DyPtSn in P-62m, hexagonal
functional: r²SCAN
volume: 21 Å³ per atom

cesium monoxide in Pnnm, orthorhombic
functional: r2SCAN+rVV10
density: 5.00 g/cm³
energy above competing phases: 54 meV/atom
cohesive energy: 2.61 eV/atom
measured: Cs2O (CdI2 type): cohesive energy 173 kcal/mol; Cs2O (hexagonal, R-3m): density 4.65 g/cm³ (298 K)